Calculated properties

cadmium hafnate (CdHfO$_{3}$) (R-3, No. 148) by GGA-PBEsol -> static ε$_{r}$ 16.4